## CsYHgF₆ in P312, trigonal, +2% uniaxial deformation along [0001]
r2SCAN results
remark: doubtful: two programs disagree under PBEsol
cell parameter along the c axis: 6.304 Å

## K₂PbF₂Cl₂ in I4/mmm, tetragonal
SevenNet-l3i5 (machine-learned potential) results
remark: without LO-TO splitting
maximum zone-center phonon frequency (no LO-TO splitting): 194 1/cm

## W₇Ir in Pm3̄, cubic
OFR2 results
enthalpy of formation: 0.03 eV/atom

## Pt₈Sn in I4/mmm, tetragonal
HSE06 results
calculated energy gap: 0.00 eV

## Lu₃MoO₆ in R3̄, rhombohedral, in the Y₃MoO₆ lattice
PBEsol results
mean NN distance: 2.159 Å
average nearest-neighbor distance at the 6-coordinate Lu site: 2.255 Å

## POF in Pna2₁, orthorhombic
rVV10 results
remark: doubtful: two programs disagree under rVV10
volume: 16.4 Å³ per atom

## Ag₂CdGeSeTe₃ in Cm, monoclinic
PET-MAD-S 1.6 (machine-learned potential) results
enthalpy of formation: -0.25 eV/atom

## BaYPd2P2 in P-3m1
PET-OMat-S (machine-learned potential) results
C44: 31.45 GPa
Poisson's ratio from the Hill-averaged bulk and shear moduli: 0.336
longitudinal wave velocity of the polycrystalline aggregate: 4.446 km s⁻¹
isotropic aggregate V_S: 2.211 km s⁻¹
elastic Debye temperature θ_D: 264.3 K

## Ca₃AlN₃ in P4/mmm, tetragonal, +2% uniaxial deformation along [001]
HSE06 results
remark: without LO-TO splitting
maximum zone-center phonon frequency (no LO-TO splitting): 995 1/cm

## MnSeF in P3m1, +1.5% shear strain between [11-20] and [1-100]
r2SCAN+rVV10 results
lowest optical phonon frequency at Γ (imaginary shown as negative): 147.0 1/cm

## LiScPtSi in F4̄3m, cubic
PBEsol results
remark: doubtful
electron effective mass m*: 0.90 m_e

## Hf₃Ru₆In₂Ga in Immm, orthorhombic
PBEsol results
density of states within about 0.4 eV of the Fermi energy: 0.920 states/eV per atom
Hill shear modulus: 84.98 GPa
isotropic Young's modulus in the Voigt–Reuss–Hill (VRH) scheme: 224.2 GPa
highest zone-center phonon frequency of the computed cell: 215.6 1/cm
energy relative to the composition-weighted average of HfRu₂In and HfRu₂Ga in their Fm3̄m forms: 5.935 meV/atom
Poisson's ratio from the Hill-averaged bulk and shear moduli: 0.319

## Ga₂CrN₃ in C2/m, monoclinic
PBEsol results
average nearest-neighbor distance at the 6-coordinate Ga site: 2.096 Å

## Zr₂C in P3̄m1, trigonal
PET-OMAD-S (machine-learned potential) results
volume: 16.9 Å³ per atom

## Al₃BN₂P₂ in Cm, monoclinic
HSE06 results
lowest optical phonon frequency at Γ (imaginary shown as negative): 160.1 1/cm

## Rb₂SBr₄ in I4/mmm, tetragonal
optB88-vdW results
calculated energy gap: 1.61 eV